- wurtzite-structure AlN with 6.25% cation-site occupancy by hafnium and 2.08% charge-compensating metal-site vacancies, (0001) epitaxial film, biaxial strain of +3%, alloy modelled by one Al<sub>44</sub>Hf<sub>3</sub>N<sub>48</sub> SQS, spatially uniform P reversal passing through hexagonal BN-like layers: DFT (r2SCAN) (remark: not checked against measurements) polarisation switching barrier 171.6 meV per formula unit, energy offset of the reversed-polarization state from the starting state, without dopant migration 1.3 meV per formula unit, P<sub>s</sub> along c (ΔP/2) 113.6 μC cm⁻²
- wz-AlN:In,Lu with 4.17% In and 4.17% Lu as percentages of all cation sites, no applied stress, one quasirandom Al<sub>44</sub>In<sub>2</sub>Lu<sub>2</sub>N<sub>48</sub> supercell, lowest-energy route found for polarity inversion of 48 f.u., path unconstrained: DFT (PBEsol) (remark: not checked against measurements) polarisation switching barrier 83.0 meV per formula unit
- wz-Al<sub>0.75</sub>Sc<sub>0.25</sub>N:Mg,Zr with 2.08% Mg and 2.08% Zr as percentages of all cation sites, unstressed, one Al<sub>34</sub>Sc<sub>12</sub>ZrMgN<sub>48</sub> SQS, uniform polarity inversion across the flat-layer hexagonal state: DFT (r2SCAN) (remark: not checked against measurements) polarisation switching barrier 117.9 meV per formula unit, energy offset of the reversed-polarization state from the starting state, without dopant migration 6.9 meV per formula unit, P<sub>s</sub> along c (ΔP/2) 115.1 μC cm⁻²
- polar orthorhombic ZrO<sub>2</sub> (space group Pca2_1) with 6.25% of the cations replaced by Sc and 3.12% of the anions replaced by H, no applied stress, one quasirandom Zr<sub>30</sub>Sc<sub>2</sub>O<sub>62</sub>H<sub>2</sub> supercell, lowest-energy route found for polarity inversion of 32 f.u., path unconstrained: DFT (LDA) (remark: not checked against measurements; its saddle is one of uniform reversal) polarisation switching barrier 35.1 meV per formula unit
- cadmium-doped wurtzite ZnO (8.33% of cation sites), (0001) epitaxial film, biaxial strain of -3%, alloy modelled by one Zn<sub>44</sub>Cd<sub>4</sub>O<sub>48</sub> SQS, spatially uniform P reversal passing through hexagonal BN-like layers: DFT (LDA) (remark: not checked against measurements) polarisation switching barrier 377.5 meV per formula unit, energy offset of the reversed-polarization state from the starting state, without dopant migration 0.0 meV per formula unit, P<sub>s</sub> along c (ΔP/2) 100.3 μC cm⁻²
- wz-Al<sub>0.67</sub>Sc<sub>0.33</sub>N:Zn,Si with 4.17% Zn and 4.17% Si as percentages of all cation sites, no applied stress, one quasirandom Al<sub>28</sub>Sc<sub>16</sub>Si<sub>2</sub>Zn<sub>2</sub>N<sub>48</sub> supercell, lowest-energy route found for polarity inversion of 48 f.u., path unconstrained: DFT (r2SCAN) (remark: not checked against measurements) polarisation switching barrier 65.5 meV per formula unit
- Y-substituted wurtzite AlN (8.33% of all cation sites) with neighboring c-plane cation layers filled one by one, Al<sub>44</sub>Y<sub>4</sub>N<sub>48</sub> cell at zero stress, uniform ferroelectric switching through the h-BN-like structure: DFT (LDA) (remark: not checked against measurements) polarisation switching barrier 186.9 meV per formula unit, energy offset of the reversed-polarization state from the starting state, without dopant migration 0.0 meV per formula unit
- wurtzite Al0.75Sc0.25N with Zn on 8.33% of the cation sites and Zr on 8.33% of the cation sites, stress-free, one quasi-random Al28Sc12Zr4Zn4N48 cell, uniform polarization reversal through the layered hexagonal structure: DFT (LDA) (remark: not checked against measurements) polarisation switching barrier 44.8 meV per formula unit, energy offset of the reversed-polarization state from the starting state, without dopant migration 4.7 meV per formula unit, P<sub>s</sub> along c (ΔP/2) 105.6 μC cm⁻²
- Tm-doped polar orthorhombic HfO<sub>2</sub> (Pca2₁) with Tm on 12.5% of cation sites and charge-compensating vacancies on 3.12% of O sites, all stresses relaxed to zero, one SQS model Hf<sub>28</sub>Tm<sub>4</sub>O<sub>62</sub>, homogeneous (not domain-wall) switching with polar and spacer layers swapped: HSE06 on r²SCAN+rVV10 geometries (remark: not checked against measurements) polarisation switching barrier 47.1 meV per formula unit
- Y-doped polar orthorhombic HfO<sub>2</sub> (Pca2₁) with Y on 6.25% of cation sites and charge-compensating vacancies on 1.56% of O sites, (001) film under +3% biaxial strain, one quasirandom Hf<sub>30</sub>Y<sub>2</sub>O<sub>63</sub> supercell, lowest of the unconstrained polarization-reversal paths found, 32 f.u. reversed: HSE06 on r²SCAN+rVV10 geometries (remark: not checked against measurements; the path passes a structure below both polar states; its saddle is one of uniform reversal) polarisation switching barrier 13.7 meV per formula unit
- Lu-doped polar orthorhombic Hf<sub>0.5</sub>Zr<sub>0.5</sub>O<sub>2</sub> (Pca2₁) with Lu on 6.25% of cation sites and charge-compensating vacancies on 1.56% of O sites, film orientation (001), biaxial strain -2%, one Hf<sub>15</sub>Zr<sub>15</sub>Lu<sub>2</sub>O<sub>63</sub> SQS, switching path: uniform, polar ↔ spacer layer swap: DFT (LDA) (remark: not checked against measurements) polarisation switching barrier 46.0 meV per formula unit, energy offset of the reversed-polarization state from the starting state, without dopant migration 21.1 meV per formula unit, P<sub>s</sub> along c (ΔP/2) 56.4 μC cm⁻²
- wz-GaN:Mg,Sn with 4.17% Mg and 4.17% Sn as percentages of all cation sites, unstressed, one Ga<sub>44</sub>Mg<sub>2</sub>Sn<sub>2</sub>N<sub>48</sub> SQS, uniform polarity inversion across the flat-layer hexagonal state: DFT (r2SCAN) (remark: not checked against measurements) polarisation switching barrier 456.3 meV per formula unit, energy offset of the reversed-polarization state from the starting state, without dopant migration 0.8 meV per formula unit, P<sub>s</sub> along c (ΔP/2) 131.5 μC cm⁻²